Calculated properties

methyl-terminated amorphous SiO2 with residual OH (2.8 Si-CH3 and 1.4 OH per nm²), a model of SiOCH, B2H6 adsorbed, supercell area of 1.45 nm²
functional: HSE06-D3(BJ)//r2SCAN+rVV10
remark: not checked against measurements; one patch of a glass that a learned potential made; the slab may have a lower form
molecular adsorption energy (negative if bound): -0.47 eV

amorphous Si3N4 film surface with NH2 and NH site densities of 4.3 and 4.3 nm⁻², respectively, MoO2Cl2 adsorbed on a full inhibitor layer of benzotriazole (bound by benzotriazole + NH2* → C6H4N3* + NH3; 3.4 per nm²), less one molecule per cell,, supercell area of 1.16 nm²
functional: HSE06-D3(BJ)//r2SCAN+rVV10
remark: not checked against measurements; one patch of a glass that a learned potential made; the slab has a lower form
molecular adsorption energy (negative if bound): -1.40 eV

bare Ru(0001), dicarbonyl(cyclopentadienyl)(ethyl)ruthenium adsorbed on a full inhibitor layer of butanethiol (bound by BuSH → C4H9S* + ½ H2; 5.7 per nm²), 1.57 nm² cell
functional: optB88-vdW//r2SCAN+rVV10
remark: not checked against measurements
molecular adsorption energy (negative if bound): -0.49 eV

clean (110) surface of tungsten, pyrrole adsorbed, supercell area of 1.13 nm²
functional: rev-vdW-DF2//r2SCAN+rVV10
remark: this method missed its lab check on desorption
molecular adsorption energy (negative if bound): -2.37 eV